Compound & Symmetry & Case & Theory & Remark & Substitution energy E_sub [eV] \\
\hline
Ti3NbN & R-3m & W substituting for Nb, 1 in 7 & DFT (LDA) & doubtful: it includes the strain energy of another functional's geometry & 0.20 \\
tetragonal PbTiO3 & #99 & Cd_Ti center, 1 of 8 replaced & DFT-r2SCAN & - & 9.24 \\
alpha-Ta2C & #164 & Co_Ta center, 1 of 18 replaced & PET-OMat-S (machine-learned potential) & - & 2.02 \\
In2Al4N3P3 & P1 & Sn substituting for In (site 1 of 2), 1 in 4 & DFT-r2SCAN & - & 0.77 \\
ScVAu4 & #123 & Zn_Au center (next to 5 Au, 4 Sc and 1 V), 1 of 16 replaced & PET-OMat-S (machine-learned potential) & - & 0.49 \\
Au2CuIn2Sn & #115 & Cd_In center (4-fold site), 1 of 8 replaced & SevenNet-0 (machine-learned potential) & - & 0.21 \\
Ge2Sb4Se3Te5 & #8 & I_Se center (next to 3 Sb), 1 of 9 replaced & PET-OMAD-S (machine-learned potential) & doubtful: it includes the strain energy of another functional's geometry & 0.15 \\
ordered Sn0.4375Ge0.375Si0.1875 & #6 & In_Sn center (site 1 of 7), 1 of 14 replaced & DFT-HSE06 & - & 0.25 \\
AgAl3As2Te2 & #115 & Cd_Ag center, 1 of 4 replaced & r²SCAN+D4 & doubtful: it includes the strain energy of another functional's geometry & 0.72 \\
TiVMo2N4 & #187 & F_N center (next to 3 Mo and 3 V), 1 of 16 replaced & PET-MAD-S 1.6 (machine-learned potential) & - & -0.36 \\
Ba3SiO5 & #140 & Cs_Ba center (8-fold site), 1 of 12 replaced & DFT-PBEsol & - & 4.03 \\
ZrRhP & #62 & Fe_Rh center, 1 of 8 replaced & TM & doubtful: it includes the strain energy of another functional's geometry & 0.90 \\
Zr4AlN2 & #63 & Cl_N center, 1 of 8 replaced & DFT-HSE06 & - & 2.75 \\
NiCo2Se4 & #141 & S_Se center, 1 of 16 replaced & r²SCAN+rVV10+SOC & doubtful: it includes the strain energy of another functional's geometry & -0.38 \\
LaY2Ni4Zn2 & #12 & Sc_Y center, 1 of 8 replaced & DFT-r2SCAN & - & 0.02 \\
ZrMo2ReS8 & Pmm2 & In substituting for Mo (site 2 of 2), 1 in 4 & HSE06+D3(BJ) & - & 3.34 \\
ZrSi2 & #15 & Bi_Si center (next to 4 Si and 4 Zr), 1 of 20 replaced & OFR2 & doubtful: it includes the strain energy of another functional's geometry & 1.65 \\
Nb3Al2C & #213 & As_Al center, 1 of 8 replaced & SOGGA & doubtful & 0.48 \\
Ga4Al2P3Sb3 & P3m1 & In substituting for Ga (site 4 of 4), 1 in 12 & DFT-HSE06 & doubtful: it includes the strain energy of another functional's geometry & -0.06 \\
Ca2IrNi4Sb3 & C222 & As substituting for Sb (4-fold site), 1 in 9 & r²SCAN+SOC & doubtful: it includes the strain energy of another functional's geometry & -0.19 \\
Sc4ZrAg3 & #123 & Pt_Ag center (14-fold site), 1 of 12 replaced & DFT-PBEsol & - & -2.00 \\
Sc4InAlN6 & #156 & O_N center (site 1 of 6), 1 of 24 replaced & DFT-HSE06 & doubtful: it includes the strain energy of another functional's geometry & -2.61 \\
Ti2Ge & #157 & Al_Ge center (site 1 of 2), 1 of 9 replaced & DFT-PBEsol & - & 1.81 \\
fluorite-type NiSi2 & - & Mn_Si center, 1 of 16 replaced & DFT-PBEsol & - & 0.36 \\
WMn2Si & #123 & Ge_Si center, 1 of 8 replaced & DFT-PBEsol & - & 0.92 \\
TaNi3 & P63/mmc & Mo substituting for Ta, 1 in 6 & PET-OMat-S (machine-learned potential) & - & 1.33 \\
C11b Ti2Pd & - & Na_Ti center, 1 of 18 replaced & DFT-HSE06 & doubtful & 3.00 \\
TiS3 & #11 & Co_Ti center, 1 of 8 replaced & r²SCAN+rVV10 & - & 4.94 \\
NiCu2Al3 & #123 & Au_Cu center, 1 of 8 replaced & r²SCAN+rVV10 & - & 0.07 \\
W2SSeTe2 & #156 & Cl_S center, 1 of 4 replaced & LAK & doubtful: it includes the strain energy of another functional's geometry & 1.17 \\
YbRh6P4 & #143 & Se_P center (9-fold site), 1 of 12 replaced & BEEF-vdW & doubtful: it includes the strain energy of another functional's geometry & 2.16 \\
Pt3Ni4Ge4 & #156 & Fe_Pt center (14-fold site), 1 of 9 replaced & r²SCAN+rVV10 & doubtful & 0.66 \\